DFT results

With DD-r2SCAN, we obtain for a substitutional As impurity at the Zr site (AsZr) in monoclinic zirconium dioxide (total magnetic moment 1 μB for q = -2 and 0 μB for q = -3) (remark: one charge is never the lowest (negative U); the same atoms are lower as another defect; a lower electronic state was found; the host also self-traps holes; such values missed their lab check) an emission width at 0 K (hole capture at charge -3) of 0.51 eV.

With HSE06, we obtain for Ca on Al's site next to interstitial H in wurtzite AlN in P63mc (net spin 1 μB at charge +1 and 0 μB at charge 0) (remark: such values missed their lab check) an emission width at 0 K (electron capture at charge +1) of 0.55 eV.

With DD-r2SCAN, we obtain for Sr on Hf's site next to a vacancy of O in monoclinic HfO2 in P21/c (on the O site with 3 Hf neighbours at a mean 2.08 Å, net spin 0 μB at charge 0 and 1 μB at charge -1) (remark: the host also self-traps holes; such values missed their lab check) an emission width at 0 K (hole capture at charge -1) of 0.53 eV.

With HISS, we obtain for the Mg-Li pair (MgGa–LiGa) in wurtzite gallium(III) nitride (total magnetic moment 2 μB for q = +1 and 1 μB for q = 0) (remark: the same atoms are lower as another defect; such values missed their lab check) an emission width at 0 K (electron capture at charge +1) of 0.54 eV.

Calculations on the H-W pair (H_{i}–W_{Hf}) in HZO in Pc (μ_tot(q = +1) = 2 μB, μ_tot(q = 0) = 1 μB, q = 0 in a metastable atomic configuration) with DD-r2SCAN (remark: a lower electronic state was found; the host also self-traps holes; such values missed their lab check) yield an emission width at 0 K (hole capture at charge 0) of 0.51 eV.

Calculations on a substitutional W impurity at the Si site (WSi) in 3C-silicon carbide in F-43m (total magnetic moment 1 μB for q = +1 and 2 μB for q = 0) with DD-r2SCAN (remark: such values missed their lab check) yield an emission width at 0 K (hole capture at charge 0) of 0.40 eV.

Calculations on an As vacancy (VAs) in zinc-blende aluminum arsenide (total magnetic moment 0 μB for q = +1 and 1 μB for q = 0) with HISS (remark: one charge is never the lowest (negative U); such values missed their lab check) yield an emission width at 0 K (hole capture at charge 0) of 0.25 eV.

Calculations on a substitutional Sb impurity at the La site (SbLa) in A-lanthana (μ_tot(q = +2) = 0 μB, μ_tot(q = +1) = 1 μB, q = +2 in a metastable atomic configuration) with HISS (remark: one charge is never the lowest (negative U); the host also self-traps holes; such values missed their lab check) yield an emission width at 0 K (hole capture at charge +1) of 0.47 eV.

Calculations on a substitutional Fe impurity at the Hf site (FeHf) in hafnium orthosilicate in I41/amd (total magnetic moment 5 μB for q = -1 and 4 μB for q = -2) with DD-r2SCAN (remark: such values missed their lab check) yield an emission width at 0 K (electron capture at charge -1) of 0.58 eV and an emission width at 0 K (hole capture at charge -2) of 0.58 eV.

Calculations on the H-Li pair (H_{i}–Li_{Ga}) in beta-gallium(III) oxide (4-fold O-coordinated Ga site, mean distance 1.84 Å, total magnetic moment 1 μB for q = 0 and 0 μB for q = -1) with HISS (remark: such values missed their lab check) yield an emission width at 0 K (electron capture at charge 0) of 0.64 eV.

Calculations on a divacancy (V2) (VGe–VGe) in diamond-cubic germanium in Fd-3m (total magnetic moment 2 μB for q = -2 and 1 μB for q = -3) with DD-r2SCAN (remark: the spin is unsure; a lower electronic state was found; less sure for a partly filled level; such values missed their lab check) yield an emission width at 0 K (electron capture at charge -2) of 0.05 eV and an emission width at 0 K (hole capture at charge -3) of 0.04 eV.

With r2SCAN, we obtain for the C-Sn pair (C_{i}–Sn_{Si}) in diamond cubic silicon in Fd-3m (total magnetic moment 1 μB for q = +1 and 0 μB for q = 0) (remark: such values missed their lab check) an emission width at 0 K (electron capture at charge +1) of 0.12 eV.

Calculations on a substitutional vanadium impurity at the Ga site in 3C-gallium(III) phosphide (total magnetic moment 2 μB for q = 0 and 3 μB for q = -1) with HISS (remark: such values missed their lab check) yield an emission width at 0 K (electron capture at charge 0) of 0.16 eV and an emission width at 0 K (hole capture at charge -1) of 0.17 eV.

Calculations on Bi on Y's site in cubic Y2O3 in Ia-3 (on the Y site with 6 O neighbours at a mean 2.28 Å, net spin 0 μB at charge -2 and 1 μB at charge -3, in a metastable form at charge -3) with DD-r2SCAN (remark: one charge is never the lowest (negative U); the host also self-traps holes; such values missed their lab check) yield an emission width at 0 K (hole capture at charge -3) of 0.51 eV.

With DD-r2SCAN, we obtain for Ag on Al's site in α-Al2O3 in R-3c (net spin 1 μB at charge +1 and 2 μB at charge 0) (remark: such values missed their lab check) an emission width at 0 K (electron capture at charge +1) of 0.75 eV and an emission width at 0 K (hole capture at charge 0) of 0.62 eV.

Calculations on the P-P pair (PSi–PSi) in beta-silicon nitride (total magnetic moment 0 μB for q = +2 and 1 μB for q = +1) with r2SCAN (remark: one charge is never the lowest (negative U); the pair isn't bound at some charges; such values missed their lab check) yield an emission width at 0 K (electron capture at charge +2) of 0.43 eV.

With DD-r2SCAN, we obtain for a substitutional Tc impurity at the Ti site (TcTi) in antiferrodistortive STO (total magnetic moment 1 μB for q = +2 and 2 μB for q = +1) (remark: depends on the cell's size; may include a distortion of the host itself; such values missed their lab check) an emission width at 0 K (electron capture at charge +2) of 0.51 eV and an emission width at 0 K (hole capture at charge +1) of 0.49 eV.

Calculations on a substitutional Re impurity at the Ga site (ReGa) in CuAu-I ordered GaInAs2 (total magnetic moment 1 μB for q = +1 and 0 μB for q = 0) with HISS (remark: such values missed their lab check) yield an emission width at 0 K (electron capture at charge +1) of 0.10 eV and an emission width at 0 K (hole capture at charge 0) of 0.10 eV.

With HISS, we obtain for a substitutional Nb impurity at the Mg site (NbMg) in magnesia in Fm-3m (total magnetic moment 0 μB for q = +3 and 1 μB for q = +2) (remark: such values missed their lab check) an emission width at 0 K (hole capture at charge +2) of 0.77 eV.

Calculations on a substitutional C impurity at the B site (CB) in h-boron nitride in P63/mmc (total magnetic moment 0 μB for q = +1 and 1 μB for q = 0) with DD-r2SCAN (remark: such values missed their lab check) yield an emission width at 0 K (electron capture at charge +1) of 0.48 eV and an emission width at 0 K (hole capture at charge 0) of 0.75 eV.

With HISS, we obtain for the H-N pair (H_{i}–N_{O}) in IGZO in P2/m (cation-ordered model, O sublattice site surrounded by 2 Ga + 2 Zn at 2.03 Å on average, spin moment 1 μB at charge +1 and 0 μB at charge 0, higher-energy local minimum at charge +1) (remark: one charge is never the lowest (negative U); the pair isn't bound at some charges; such values missed their lab check) an emission width at 0 K (electron capture at charge +1) of 0.49 eV.

With DD-r2SCAN, we obtain for a substitutional vanadium impurity at the Ge site in tetragonal germania (total magnetic moment 1 μB for q = 0 and 2 μB for q = -1) (remark: such values missed their lab check) an emission width at 0 K (electron capture at charge 0) of 0.66 eV and an emission width at 0 K (hole capture at charge -1) of 0.66 eV.

Calculations on a substitutional Zn impurity at the In site (ZnIn) in c-indium(III) oxide (In site type: 6 × O at mean 2.19 Å, spin polarization 1 μB at q = 0 and 0 μB at q = -1, metastable minimum used for q = 0) with DD-r2SCAN (remark: the same atoms are lower as another defect; such values missed their lab check) yield an emission width at 0 K (electron capture at charge 0) of 0.54 eV.

Calculations on a Si vacancy (VSi) in zircon (ZrSiO4) (total magnetic moment 2 μB for q = 0 and 1 μB for q = -1) with HSE06 (remark: the same atoms are lower as another defect; such values missed their lab check) yield an emission width at 0 K (electron capture at charge 0) of 0.65 eV and an emission width at 0 K (hole capture at charge -1) of 0.56 eV.

With HISS, we obtain for a substitutional Ni impurity at the Zn site (NiZn) in zinc-blende ZnTe (total magnetic moment 2 μB for q = 0 and 1 μB for q = -1) (remark: such values missed their lab check) an emission width at 0 K (electron capture at charge 0) of 0.12 eV and an emission width at 0 K (hole capture at charge -1) of 0.12 eV.

With DD-r2SCAN, we obtain for the H-vacancy pair (H_{i}–V_{O}) in low quartz (silicon dioxide) (total magnetic moment 0 μB for q = +3 and 1 μB for q = +2) (remark: one charge is never the lowest (negative U); the pair isn't bound at some charges; an unsure charge correction; such values missed their lab check) an emission width at 0 K (hole capture at charge +2) of 0.71 eV.

With HISS, we obtain for the vacancy-S pair (VGa–SAs) in zinc-blende gallium(III) arsenide in F-43m (total magnetic moment 2 μB for q = 0 and 1 μB for q = -1) (remark: the spin is unsure; such values missed their lab check) an emission width at 0 K (hole capture at charge -1) of 0.10 eV.

With DD-r2SCAN, we obtain for Pt on C's site in C in Fd-3m (net spin 1 μB at charge +1 and 0 μB at charge 0) (remark: the spin is unsure; a lower electronic state was found; such values missed their lab check) an emission width at 0 K (hole capture at charge 0) of 0.22 eV.

Calculations on a substitutional Nb impurity at the Cd site (NbCd) in zinc-blende cadmium telluride in F-43m (total magnetic moment 1 μB for q = +2 and 2 μB for q = +1) with HISS (remark: such values missed their lab check) yield an emission width at 0 K (electron capture at charge +2) of 0.17 eV.

Calculations on a substitutional Hg impurity at the Sn site (HgSn) in rutile stannic oxide in P42/mnm (total magnetic moment 2 μB for q = 0 and 1 μB for q = -1) with HISS (remark: such values missed their lab check) yield an emission width at 0 K (electron capture at charge 0) of 0.48 eV and an emission width at 0 K (hole capture at charge -1) of 0.49 eV.